First-principles data

Interstitial H in Au [Fm-3m] (another low site, H next to 3 Au, 1.73 Å from the nearest ideal Au site) was studied in DFT (r2SCAN), where its closest H-Au contact equals 1.83 Å.